Crystal  Space group  System  Functional  Work function [eV]
PbTe2  I4/mcm  (112) surface  r²SCAN+rVV10  4.33
rhombohedral Fe₅Ge₂(0001) surface  R3̄m  -  r²SCAN+rVV10  4.20
tetragonal Zr₅BN₄(001) surface  I4/m  -  DFT (r2SCAN)  2.62
tetragonal VPt₈(211) surface  I4/mmm  -  DFT (r2SCAN)  5.08
Ti5Sb  C2/m  (010) surface  DFT (r2SCAN)  4.00
cubic Zr₆Cu₇Zn₁₆(100) surface  Fm3̄m  -  DFT (r2SCAN)  3.95
hexagonal CaRh₃B₂(202̄1) surface  P6/mmm  -  DFT (r2SCAN)  3.64
tetragonal Sr₃Ti₂O₆(101) surface  I4/mmm  -  DFT (r2SCAN)  1.81
orthorhombic Ta₅NiRu₆(011) surface  Immm  spin-restricted  DFT (r2SCAN)  4.22
tetragonal Re₂Be(100) surface  I4/mcm  -  DFT (r2SCAN)  4.64
trigonal Sc₂TiN₃(011̄2) surface  P3̄m1  -  DFT (r2SCAN)  2.47
FeSiB  Cmcm  (131) surface  DFT (r2SCAN)  4.58
orthorhombic Lu₆Ni₂Sn(100) surface  Immm  spin-restricted  DFT (PBEsol)  3.07
tetragonal PbNdO(102) surface  P4/nmm  -  r²SCAN+rVV10  3.39
orthorhombic Sc₆Ni₂Rh(112) surface  Immm  spin-restricted  DFT (r2SCAN)  3.31
hexagonal manganese antimonide(101̄1) surface  -  -  DFT (r2SCAN)  4.06